Simulation summary

Within r²SCAN+rVV10, the (100) surface of Ni7Ge2Si (I4/mmm) (5.4 Å film) is found to have a mean density of states in a window of roughly ±0.2 eV centred on EF of 0.606 states/eV per atom. Co2FeAl (Fm-3m) was studied in PBEsol+DMFT, where its largest long-lived d-shell local moment in the paramagnetic state equals 2.563 μ_B and its largest instantaneous d-shell magnetic moment equals 2.776 μ_B. Within PBEsol, a Sr2CaIr(010) slab (No. 62) (d_slab = 9.7 Å) is found to have a calculated Eg of 0.00 eV. Within PBEsol, Zr5Mo (No. 123) is found to have a mean atomic volume of 20.9 Å^3/atom.